DFT results

With HSE, we obtain for CaGeSe2O8 (R-3m) (lattice parameters set to CaGeS2O8 values) a calculated band gap of 3.08 eV.
With DD-r2SCANH, we obtain for MgHgZnSe3 (Imm2) a calculated band gap of 1.73 eV.
Calculations on ScAl2N3 (Amm2) with GGA-PBEsol yield a calculated band gap of 1.93 eV.
Calculations on C10H12N2O8S2 (P-1) (under an applied pressure of 2 GPa) with LDA yield a calculated band gap of 3.32 eV.